Simulation summary

crystal, symmetry, system, theory, remark, result
wurtzite gallium nitride, "P63mc, #186", "F interstitial defect (F_i), charge 0, spin 1/2, about Cs symmetry, nucleus: Ga with 4 N at 1.88 to 1.95 Å, 1.88 Å from the atom with the most spin", PBEsol on HSE06 geometries, this charge is never the stable one, ⁶⁹Ga quadrupolar coupling constant CQ 18.0 MHz; net unpaired spin inside the atomic Voronoi polyhedron 0.001 electrons
IGZO, "P2/m, #10", "indium–oxygen divacancy (VIn–VO), Ga and Zn ordered in rows, charge 0, spin 1/2, on the In site with 6 O at a mean 2.19 Å and the O site with 3 In and 1 Zn at a mean 2.12 Å, about Cs symmetry, nucleus: Ga with 5 O at 1.87 to 2.17 Å, 4.81 Å from the atom with the most spin, mean of 2 alike", r2SCAN on HSE06 geometries, -, ⁶⁹Ga quadrupolar coupling constant CQ 8.22 MHz; net unpaired spin inside the atomic Voronoi polyhedron 0.000 electrons
β-gallium oxide, -, "Cu replacing Ga (CuGa), charge +1, spin 3/2, on the Ga site with 6 O at a mean 2.00 Å, about Cs symmetry, nucleus: Ga with 4 O at 1.81 to 1.93 Å, 3.48 Å from the atom with the most spin, mean of 2 alike", HSE06, -, ⁶⁹Ga quadrupolar coupling constant CQ 36.1 MHz; EFG asymmetry parameter η 0.53; net unpaired spin inside the atomic Voronoi polyhedron -0.005 electrons; atomic s spin population ρs (PAW sphere) -0.003 electrons; integrated p spin density inside the atomic PAW sphere -0.006 electrons; atomic d spin population ρd (PAW sphere) 0.003 electrons